formula; system; functional; remark; E_bind (>0 if bound) with respect to 2 separate H_i at 4.1 Å inside a-SiO2, EF at the a-InGaZnO4 mid-gap [eV]
V_O–2H complex near the interface of a-SiO2 on a-InGaZnO4; 5.6 Å deep in a-SiO2, measured from interface 2; HSE06; "one site in one model; the passivant doesn't stay bonded at the defect; binding against interstitial H probably comes from the glass's unlike sites, not an attraction; includes a wider rearrangement of the stack; an unsure charge correction; its depth differs with its charge; not checked against measurements"; 1.69